Computed values

MACE-MPA-0 (machine-learned potential) gives ordered AgAlS0.5Se1.5 [#5] a mean atomic volume of 24 Å³ per atom. HSE06+D3(BJ) gives a two-dimensional crystal of SnPtS3Se [#8] (1L) a calculated bandgap of 2.2 eV. r2SCAN predicts that ZrPdSn [#194] has a N(E) within ~0.4 eV of EF of 0.615 states/eV per atom. optPBE-vdW predicts that the (100) facet of ordered InSe0.5S0.5 [#10] (film thickness 9.3 Å) (remark: doubtful: it includes the strain energy of another functional's geometry) has an E_surf of 0.5 J m-2. TASK predicts that a two-dimensional crystal of In2SSeTe [#8] (3-layer) has a N(E) within ~0.2 eV of EF of 0.053 states/eV per atom. r2SCAN predicts that a neutral Cd antisite on the Zn site (Cd_Zn) (site 1 of 2) in ordered Mg0.25Cd0.25Zn0.5Te [#160] (calculated in a cell of 32 atoms) has an average outward breathing displacement of the defect's nearest neighbours of 0.128 Å and a maximum host-atom displacement of 0.161 Å. r²SCAN+D3(BJ)-ATM gives a neutral P vacancy in a sheet of ZrP2O6F2 (33-atom cell) a net spin magnetic moment per cell of 1 μ_B and a maximum spin magnetic moment on a single atom of 0.389 μ_B. r2SCAN predicts that the (10-10) facet of Sc3Zn4Si2 [#189] (film thickness 16.7 Å) has a calculated bandgap of 0.0 eV.